Simulation summary

formula & space group & functional & result \\
\hline
ordered LiIn0.5Al0.5S2 & I-42m, no. 121 & PET-MAD-S 1.6 (machine-learned potential) & isotropic shear modulus μ (Hill approximation) 21.90 GPa; VRH-averaged elastic modulus E 56.82 GPa; second-order elastic constant C11 69.42 GPa; second-order elastic constant C12 47.91 GPa; second-order elastic constant C13 33.36 GPa; second-order elastic constant C33 58.27 GPa \\
PtPd6Au & Fm-3m, no. 225 & EAM (force field) & isotropic shear modulus μ (Hill approximation) 49.31 GPa; VRH-averaged elastic modulus E 135.8 GPa; second-order elastic constant C11 222.2 GPa; second-order elastic constant C12 164.2 GPa; second-order elastic constant C44 70.34 GPa; Poisson's ratio (Hill) 0.377 \\
FeCo2Pt & P4/mmm, no. 123 & EAM (force field) & isotropic shear modulus μ (Hill approximation) 48.36 GPa; VRH-averaged elastic modulus E 133.3 GPa; second-order elastic constant C11 213.5 GPa; second-order elastic constant C12 166.6 GPa; second-order elastic constant C13 170.1 GPa; second-order elastic constant C33 201.3 GPa \\
Sb3Al2AsN2P2 & Cm, no. 8 & PET-OMAD-S (machine-learned potential) & isotropic shear modulus μ (Hill approximation) 21.89 GPa; VRH-averaged elastic modulus E 53.72 GPa; Poisson's ratio (Hill) 0.227; polycrystalline longitudinal sound velocity 3.649 km/s; polycrystalline transverse sound velocity 2.168 km/s; Debye temperature derived from elastic moduli 259.8 K \\